DFT results

DD-PBE0 on HSE06 geometries gives an oxygen divacancy in hexagonal lanthanum sesquioxide (charge +1, spin 1/2, on the O site with 6 La at a mean 2.73 Å and the O site with 4 La at a mean 2.39 Å, about Cs symmetry, nucleus: La with 6 O at 2.35 to 2.71 Å, with the most spin) (remark: hardly checked against measurements for such a metal; the orbital term is left out, and may be large; the isotropic part lacks core polarization) an isotropic hyperfine constant a$_{iso}$ of ¹³⁹La of 216 MHz and a ¹³⁹La dipolar hyperfine term A$_{dip}$ (A∥ = A$_{iso}$ + 2A_dip) of 24.2 MHz.